DFT results

lithium indium sulfide LiInS2 [P3m1, trigonal] by DFT-LDA => lowest optical phonon at the zone centre (negative if imaginary) 58.87 cm⁻¹
chalcopyrite ZnSnSb2, at a pressure of 4 GPa by GGA-PBEsol => lowest optical phonon at the zone centre (negative if imaginary) 26.79 cm⁻¹
lead hafnium titanium oxide Pb2HfTiO6 [Pmm2, orthorhombic] by GGA-PBE => lowest optical phonon at the zone centre (negative if imaginary) -45.37 cm⁻¹, mean electronic relative permittivity 6.292
paraguanajuatite (Bi2Se3), (0001) in-plane biaxial strain of +1% by GFN1-xTB (tight binding) => lowest optical phonon at the zone centre (negative if imaginary) 46.14 cm⁻¹
In4Te2SeS [P3m1, trigonal], (0001) in-plane biaxial strain of -3% by PET-OMat-S+D3(BJ) (machine-learned potential) => lowest optical phonon at the zone centre (negative if imaginary) 16.74 cm⁻¹
SnSiO4 [Cmmm, orthorhombic], (001) biaxial strain, ε_∥ = +2.4%, ε_⊥ = 0 by rigid-ion Morse (force field) => lowest optical phonon at the zone centre (negative if imaginary) -234.9 cm⁻¹
GaNbC2 [P63mc] by PET-OMat-S (machine-learned potential) => lowest optical phonon at the zone centre (negative if imaginary) 80.61 cm⁻¹
cubic Na3SbSe4, (001) in-plane biaxial strain of -1% by MACE-MPA-0 (machine-learned potential) => lowest optical phonon at the zone centre (negative if imaginary) 55.32 cm⁻¹
tantalum sulfide TaS2, nanosheet, under an in-plane biaxial strain of +2% by SevenNet-0 (machine-learned potential) => lowest optical phonon at the zone centre (negative if imaginary) 116.8 cm⁻¹
platinum sulfide PtS2 [P-3m1, trigonal], (0001) in-plane biaxial strain of +1% by GFN1-xTB (tight binding) => lowest optical phonon at the zone centre (negative if imaginary) -171.6 cm⁻¹
HfGeO4 [I-4m2, tetragonal] by SevenNet-l3i5 (machine-learned potential) => lowest optical phonon at the zone centre (negative if imaginary) 126.3 cm⁻¹
indium aluminum nitride InAl5N6 [P3m1, trigonal], at a pressure of 5 GPa by GGA-PBEsol => lowest optical phonon at the zone centre (negative if imaginary) 75.21 cm⁻¹, mean electronic relative permittivity 5.048, long-wavelength refractive index (mean over directions) 2.247
indium yttrium oxide InYO3 [P3m1, trigonal], cell parameters taken from LaYO3 by GGA-PBEsol => lowest optical phonon at the zone centre (negative if imaginary) 60.06 cm⁻¹
BaSnO2Te [P4/mmm, tetragonal] by GGA-PBE => lowest optical phonon at the zone centre (negative if imaginary) -125.9 cm⁻¹
stishovite (SiO2), ε = +2.4% along [110], all other strain components zero by GGA-PBEsol => lowest optical phonon at the zone centre (negative if imaginary) 222.0 cm⁻¹, mean electronic relative permittivity 3.513 [observed: unstrained SiO2 (amorphous): electronic permittivity 2.15 (high-frequency dielectric constant)]
zirconium selenide ZrSe2, nanosheet, uniaxial ε = +2.4% along the shortest lattice translation by GFN1-xTB (tight binding) => lowest optical phonon at the zone centre (negative if imaginary) 102.0 cm⁻¹
zirconium telluride ZrTe2, nanosheet, uniaxial ε = +1% along the shortest lattice translation by CHGNet 0.3.0 (machine-learned potential) => lowest optical phonon at the zone centre (negative if imaginary) 68.31 cm⁻¹
La-Mn-Ga compound LaMn4Ga8 [I4/mmm, tetragonal] by PET-OMat-S (machine-learned potential) => lowest optical phonon at the zone centre (negative if imaginary) 91.01 cm⁻¹
NaCa [P4/mmm], on the lattice of SrCa by GGA-PBEsol => lowest optical phonon at the zone centre (negative if imaginary) 97.72 cm⁻¹
NiRh2 [Immm] by MACE-MPA-0 (machine-learned potential) => lowest optical phonon at the zone centre (negative if imaginary) 130.6 cm⁻¹
MoSSe, nanosheet, under an in-plane biaxial strain of +3% by GGA-PBEsol => lowest optical phonon at the zone centre (negative if imaginary) 202.2 cm⁻¹
SnGeSi6 [R3m, rhombohedral], at a pressure of 1 GPa by GGA-PBE => lowest optical phonon at the zone centre (negative if imaginary) 84.92 cm⁻¹
3C-SiC [F-43m], +3% shear strain between [001] and [110] by GGA-PBE => lowest optical phonon at the zone centre (negative if imaginary) 756.6 cm⁻¹, mean electronic relative permittivity 7.015, long-wavelength refractive index (mean over directions) 2.649 [observed: unstrained SiC (3C, F-43m): electronic permittivity 6.52; unstrained SiC (β, F-43m): refractive index 2.6446 (at 616 nm)]
cuprite-type Ag2O by r²SCAN => lowest optical phonon at the zone centre (negative if imaginary) 44.99 cm⁻¹